Simulation summary

Task: estimate the r²SCAN+SOC result for free holes in Al2Ba3S6 (#15).
Answer: Seebeck coefficient S at T = 900 K and doping concentration 1e+18 cm⁻³ 732 μV/K, Seebeck coefficient S at T = 900 K and doping concentration 1e+19 cm⁻³ 534 μV/K, Seebeck coefficient S at T = 900 K and doping concentration 1e+20 cm⁻³ 338 μV/K and Seebeck coefficient S at T = 900 K and doping concentration 1e+21 cm⁻³ 153 μV/K

Task: estimate the r²SCAN+SOC result for electrons in InIrSe3 (R-3) (remark: The undoped crystal's own electrons and holes change the coefficient by 10 μV/K or more up to 10¹⁹ per cm³ at 600 K and up to 10¹⁹ at 900 K, and the second set's often at heavier doping and lower temperature too. Those values hang on the gap, and on giving electrons and holes the same relaxation time. r2SCAN usually makes a gap too narrow. HSE06 gives these bands a gap of 0.73 eV).
Answer: Seebeck coefficient S at T = 900 K and doping concentration 1e+18 cm⁻³ -123 μV/K, Seebeck coefficient S at T = 900 K and doping concentration 1e+19 cm⁻³ -143 μV/K, Seebeck coefficient S at T = 900 K and doping concentration 1e+20 cm⁻³ -153 μV/K and Seebeck coefficient S at T = 900 K and doping concentration 1e+21 cm⁻³ -110 μV/K

Task: estimate the r²SCAN+rVV10 result for In2AuCuTe4 (#121) (at 300 K).
Answer: ω at 50% κph accumulation (100 nm grains) 44 cm⁻¹ and ω at 90% κph accumulation (100 nm grains) 74 cm⁻¹

Q: What does r²SCAN give for IrLaSr2O6 (#14) (remark: has imaginary modes; may be too low, without LO-TO splitting)?
A: The phonon cut-off frequency ν_max is 721 cm⁻¹.